Calculations on initially bare α-Al2O3(0001), after replacing 2.9 O per nm² by 2 Br each (1.37 nm² cell) with RPBE//r2SCAN+rVV10 (remark: a rebuilt layer, which a real surface needn't reach) yield a shift of the vacuum level from the unmodified surface (against the potential deep in the slab) of 2.99 eV.

Calculations on Si(111):H, one H on each top Si atom, after substituting F for 0.9 H per nm² (1.15 nm² slab cell) with HSE06//r2SCAN+rVV10 (remark: r2SCAN+rVV10 missed its lab check on level shifts) yield a shift of the vacuum level from the unmodified surface (against the potential deep in the slab) of 0.22 eV.

With r2SCAN+rVV10, we obtain for the initially bare monoclinic HfO2 (-111) surface after exchanging 0.8 O nm⁻² for 2 Br apiece (1.31 nm² slab cell) a shift of the vacuum level from the unmodified surface (against the potential deep in the slab) of 0.41 eV.

With RPBE//r2SCAN+rVV10, we obtain for initially bare β-Si3N4(10-10), after replacing 3.0 N per nm² by 3 F each (1.32 nm² cell) (remark: a rebuilt layer, which a real surface needn't reach) a shift of the vacuum level from the unmodified surface (against the potential deep in the slab) of 0.78 eV.

With RPBE//r2SCAN+rVV10, we obtain for fluorinated wurtzite-phase ZnO(0001) precovered with 5.6 F atoms/nm² in bridging positions, where 0.9 O atoms/nm² have each been exchanged for 2 more F atoms (1.08 nm² slab cell) (remark: a rebuilt layer, which a real surface needn't reach; the polar slab has an unscreened field) a shift of the vacuum level from the unmodified surface (against the potential deep in the slab) of 0.18 eV.

Calculations on initially clean anatase TiO2(101) after adsorption of 2.6 HBr/nm² (1.16 nm² slab cell) with RPBE//r2SCAN+rVV10 yield a shift of the vacuum level from the unmodified surface (against the potential deep in the slab) of 0.64 eV.

With r2SCAN+rVV10, we obtain for InP(110) + 4.1 H/nm² (adsorbed on the bare surface) (1.47 nm² slab cell) (remark: this method missed its lab check on level shifts) a shift of the vacuum level from the unmodified surface (against the potential deep in the slab) of -0.14 eV.

Calculations on hydroxylated bixbyite In2O3(111) (3.4 bridging OH nm⁻²) after exchange of 1.1 OH nm⁻² for Cl (1.78 nm² slab cell) with HSE06//r2SCAN+rVV10 yield a shift of the vacuum level from the unmodified surface (against the potential deep in the slab) of 0.73 eV.